DFT results

(110)-oriented AgZn4 surface (I4/m), d_slab = 8.7 Å | SCAN+rVV10 (remark: doubtful) | density of states within about 0.2 eV of the Fermi level: 0.265 states/eV per atom